Task: estimate the r2SCAN+U result for orthorhombic LuCuO₃ in Pnma.
Answer: crystal density 8.76 g cm⁻³ and E_hull (compound itself excluded from the hull) 72 meV per atom

Task: estimate the G₀W₀@r2SCAN result for SiSe in Cmc21 (start: r²SCAN).
Answer: smallest direct quasiparticle gap from G0W0 on top of r2SCAN 1.37 eV and ΔEg (direct minus fundamental, G0W0 from r²SCAN) 0.08 eV

Q: What does r2SCAN+rVV10 give for As2TeS2 in Pnn2?
A: The shear modulus G is 12 GPa and the Young's modulus E is 30 GPa.

Task: estimate the r2SCAN+rVV10 result for monoclinic PrSb₃S₆(001) surface in P2₁/m (remark: 4f levels left out).
Answer: ionization potential 6.1 eV

Task: estimate the DFT (r2SCAN) result for orthorhombic YTiRuO₆ in Pmn2₁.
Answer: cell volume per atom 11 Å³/atom

Q: What does r2SCAN+U give for triclinic CrTi₂V₂O₈ in P1?
A: The ΔEf is -2.8 eV atom⁻¹.

Q: What does r2SCAN+U give for orthorhombic VSi(PO₄)₂ in Pccn?
A: The maximum local magnetic moment is 2.07 Bohr magnetons, the magnetization is 0.00 T and the min(E_non-FM) − EFM is -35 meV per magnetic atom.

Task: estimate the DFT (r2SCAN) result for GaAs (temperature: 300).
Answer: r2SCAN BTE lattice thermal conductivity along c at 300 K 44.26 W m-1 K-1
When it is measured, the thermal conductivity is 0.46 W/(cm K) (high resistivity).

Q: What does DFT (r2SCAN) give for triclinic Cs₃KSnO₄ in P1̄?
A: The ΔEf is -1.6 eV atom⁻¹.

Task: estimate the PBEsol+DMFT at 600 K with no U on the anions, paramagnetic, at long wavelengths result for orthorhombic MnTiO₄ in Cmmm (double counting: following, bands: pbesol, kelvin: 600, wavelength: 633).
Answer: n(ω→0) from DMFT 2.92

Task: estimate the hybrid DFT (HSE06) result for tetragonal HgGa₂SiAs₄ in I4̄2m.
Answer: computed band-gap energy 0.9 eV

Task: estimate the DFT (r2SCAN) result for PbBi6O12 in P-1.
Answer: compression modulus 91 GPa

Q: What does Boltzmann equation in r2SCAN+rVV10 give for tetragonal In₂TeS₄ in I4/m?
A: The r2SCAN BTE coherent share of κ_lat at 300 K is 2.72 %, the anisotropy factor κ_lat(max)/κ_lat(min) at T = 300 K from the BTE with the r2SCAN meta-GGA is 1.15, the lowest directional κL at 300 K (r2SCAN, phonon BTE) is 3.98 W m-1 K-1, the mean ratio of phonon line width to phonon frequency at 300 K (DFT-BTE, r2SCAN) is 2.90 % and the isotropically averaged lattice contribution to the thermal conductivity at 300 K (vdW-corrected r2SCAN) is 4.2 W m-1 K-1.

Task: estimate the hybrid DFT (HSE06) result for Cs2LiAs7 in R3m.
Answer: computed band-gap energy 1.5 eV

Q: What does DFT (r2SCAN) give for trigonal K₃Na₃MgMn₁₂Ga₄As₁₂Te₄(0001) surface in P3̄m1?
A: The vacuum work function is 1.6 eV.

Q: What does DFT (PBEsol) give for tetragonal Ta₂VRe₂ in I4/mmm?
A: The phonon contribution to the resistivity at T = 300 K along the best-conducting axis, including spin-orbit effects is 5.02 μΩ-cm, the maximum-to-minimum directional resistivity ratio including the spin-orbit interaction is 2.00, the electrical resistivity due to phonon scattering at 77 K in the Ziman approximation, with spin-orbit interaction is 0.77 μΩ-cm, the temperature coefficient of the phonon-limited resistivity at 300 K with spin-orbit coupling is 0.375 % per K, the electron transport lifetime τtr at 300 K (Drude model, SOC included) is 32.7 fs and the plasma frequency (PBEsol+SOC) is 4.98 eV.